compound & symmetry & system & functional & defect formation energy [eV] \\
\hline
FePtNi2 & P4/mmm & neutral Pt vacancy, 32-atom cell, from the pure elements & r²SCAN & 2.57 \\
La2Cu3AuAs4 & P-4m2 & neutral As vacancy (site 1 of 3), 40-atom cell, from the pure elements & GGA-PBEsol & 0.76 \\